{"formula": "free-standing ZrO2 slab (parent phase: polar orthorhombic Pca21, orientation: (011), cation layers: 8)", "case": "c as polar axis, F⁻ bound to the positive polar surface and F on O sites of the negative one, areal density 1 per 38 Å² each", "xc": "HSE06 on r2SCAN+rVV10 geometries", "remark": "not checked against measurements; the k-mesh can miss a band edge", "ionization energy (IE) of the surface toward which the polarization points [eV]": 8.94, "IP on the negative side of the polarization [eV]": 6.80, "P+ surface electron affinity [eV]": 4.01, "Eea (negatively polarised face) [eV]": 1.88, "calculated Eg (counting any surface states) [eV]": 4.9}
{"formula": "freestanding Hf0.5Zr0.5O2 membrane with (001) faces and 6 cation layers, derived from the monoclinic P21/c polymorph", "case": "hafnium and zirconium in alternating planes, 1 × (replacement of 3 O with 2 N) on each side per 27 Å² surface cell", "xc": "r2SCAN+rVV10", "remark": "not checked against measurements; the k-mesh can miss a band edge", "ionization potential (IP) at the face with the higher vacuum level [eV]": 6.55, "ionization energy (IE) on the side with the lower vacuum energy [eV]": 6.48, "electron affinity referenced to the higher of the slab's two vacuum levels [eV]": 3.48, "electron affinity (EA) on the lower-vacuum-level side [eV]": 3.41, "calculated Eg (counting any surface states) [eV]": 3.1}
{"formula": "a free-standing (111) film of 5 cation layers cut from polar orthorhombic (Pca21) HfO2", "case": "polar axis c, at -1.5% biaxial strain, with 1 × (OH⁻ added on the positive face and H⁺ added on the negative face) per 44 Å² cell", "xc": "r2SCAN+rVV10", "remark": "not checked against measurements; sensitive to the arrangement of H; the k-mesh can miss a band edge", "ionization energy (IE) of the surface toward which the polarization points [eV]": 6.56, "IP on the negative side of the polarization [eV]": 6.25, "P+ surface electron affinity [eV]": 2.01, "Eea (negatively polarised face) [eV]": 1.70, "calculated Eg (counting any surface states) [eV]": 4.5}